Simulation summary

## low-density amorphous structure of InGaZnO4 at 5.24 grams per cubic centimetre, Zn atom (neighbours O at 1.82, 1.94 and 1.97 Å; nearest metal Ga at 2.67 Å; 1.77 Å from the defect) at an O vacancy (charge +2; the missing O was bonded to 1 Ga and 3 Zn; nearest metals Zn at 1.8 Å, Ga at 2.0 Å, Zn at 2.8 Å, Zn at 2.8 Å and In at 3.5 Å)
r²SCAN results
remark: such values missed their lab check; a learned potential made the glass; includes a lasting rearrangement of the glass
quadrupole coupling C_Q of ⁶⁷Zn: 48.6 MHz
field-gradient asymmetry η: 0.68

## amorphous indium gallium zinc oxide with an atomic ratio of In:Ga:Zn = 1:1:4, Zn atom (bonded to 4 O; 3.42 Å from the defect) at an O vacancy (charge 0; the missing O was bonded to 1 Ga and 2 Zn; nearest metals Zn at 1.5 Å, Ga at 1.6 Å, Zn at 1.8 Å, Zn at 3.4 Å and In at 3.6 Å)
HSE06 on r2SCAN geometries results
remark: such values missed their lab check; a learned potential made the glass
quadrupole coupling C_Q of ⁶⁷Zn: -13.8 MHz

## amorphous indium gallium zinc oxide with an atomic ratio of In:Ga:Zn = 1:3:6, Zn atom (bonded to 4 O; 3.97 Å from the defect) at interstitial H (charge -1; as H on metal; nearest metals Zn at 1.6 Å, Zn at 1.7 Å, Ga at 2.3 Å, Zn at 2.8 Å and In at 3.1 Å)
HSE06 on r2SCAN geometries results
remark: such values missed their lab check; a learned potential made the glass; usually not the lowest form at this charge
quadrupole coupling C_Q of ⁶⁷Zn: -27.4 MHz

## amorphous indium gallium zinc oxide with an atomic ratio of In:Ga:Zn = 1:3:2, Zn atom (bonded to 4 O; 2.79 Å from the defect) at interstitial H (charge +1; as a hydroxyl; nearest metals Zn at 2.5 Å, In at 2.7 Å, Zn at 2.8 Å, Ga at 3.0 Å and Zn at 3.0 Å)
r²SCAN results
remark: such values missed their lab check; a learned potential made the glass
quadrupole coupling C_Q of ⁶⁷Zn: -22.1 MHz
field-gradient asymmetry η: 0.72

## a-InZnO (In:Zn = 1:3), Zn atom (bonded to 4 O; 3.03 Å from the defect) at an O vacancy holding one H (charge +1; as H on metal; the missing O was bonded to 2 In and 2 Zn; nearest metals Zn at 1.8 Å, Zn at 2.3 Å, In at 2.5 Å, In at 2.6 Å and Zn at 2.8 Å)
HSE06 on r2SCAN geometries results
remark: such values missed their lab check; a learned potential made the glass
quadrupole coupling C_Q of ⁶⁷Zn: 21.6 MHz

## a-InZnO (In:Zn = 1:5), Zn atom (bonded to 4 O; 2.38 Å from the defect) at an O vacancy holding two H (charge +2; as one H on metal and a hydroxyl; the missing O was bonded to 1 In and 3 Zn; nearest metals Zn at 1.9 Å, Zn at 2.2 Å, In at 2.3 Å, Zn at 2.8 Å and Zn at 3.1 Å)
LAK on r2SCAN geometries results
remark: such values missed their lab check; a learned potential made the glass
quadrupole coupling C_Q of ⁶⁷Zn: 20.5 MHz

## amorphous indium gallium zinc oxide with an atomic ratio of In:Ga:Zn = 3:1:2, Zn atom (neighbours O at 1.85, 1.87 and 1.99 Å; nearest metal Zn at 3.10 Å; 1.89 Å from the defect) at an O vacancy (charge +2; the missing O was bonded to 3 In and 1 Zn; nearest metals Zn at 1.9 Å, In at 2.3 Å, In at 2.4 Å, In at 2.6 Å and In at 3.4 Å)
HSE06 on r2SCAN geometries results
remark: such values missed their lab check; a learned potential made the glass; includes a lasting rearrangement of the glass
quadrupole coupling C_Q of ⁶⁷Zn: 49.9 MHz
field-gradient asymmetry η: 0.72

## amorphous indium gallium zinc oxide with an atomic ratio of In:Ga:Zn = 10:1:1, Zn atom (bonded to 4 O; 2.76 Å from the defect) at an O vacancy holding two H (charge +2; as one H on metal and a hydroxyl; the missing O was bonded to 2 In, 1 Ga and 1 Zn; nearest metals In at 2.1 Å, Zn at 2.2 Å, In at 2.2 Å, Ga at 2.4 Å and Ga at 3.7 Å)
LAK on r2SCAN geometries results
remark: such values missed their lab check; a learned potential made the glass
quadrupole coupling C_Q of ⁶⁷Zn: 28.9 MHz